When TiV3O8 (C2/m) (+2.25% shear strain between [100] and [010]) is calculated with LDA, the average DOS within approximately ±0.4 eV of the Fermi level is 0.566 states/eV per atom, the electron spin polarization in an energy window around E$_{F}$ is 56.46 % and the largest single-site spin moment (m$_{max}$) is 0.871 Bohr magnetons.
When Fe (fcc, Fm-3m) is measured, the ordered moment is 0.7 μB (for Fe, metastable fcc phase). When Fe (No. 139) is calculated with r²SCAN+rVV10, the average DOS within approximately ±0.4 eV of the Fermi level is 1.073 states/eV per atom and the largest single-site spin moment (m$_{max}$) is 2.414 Bohr magnetons.